Simulation summary

B2 TiZn (space group Pm-3m) / r2SCAN / average volume per atom: 15.2 Å^3/atom
SiTe$_2$(110) slab (space group Ibam) / r2SCAN+rVV10 / ionization potential (IP): 5.18 eV
SbI (space group C2/m) / optB86b-vdW / ΔH$_f$: -0.19 eV/atom
K$_3$Mg$_2$H$_7$ (space group I4/mmm) / the RPA on a reaction (on r2SCAN's orbitals) / RPA mean reaction energy for full H$_2$ release: 1.25 eV per molecule
LaPdAl$_3$(110) slab (space group I4mm) / r2SCAN / surface energy: 1.35 J m⁻²
WMn (space group Pm-3m) / r2SCAN / shear modulus: 60 GPa / tensile modulus: 163 GPa
KAg$_2$Cl$_3$ (space group P-3m1) / r2SCAN+rVV10 / magnetic moment per atom: 0.00 Bohr magnetons per atom
orthorhombic YTiO$_3$ / r2SCAN / computed bandgap: 0.13 eV; vs observed: band gap 1.0 eV (perovskite, Mott insulator)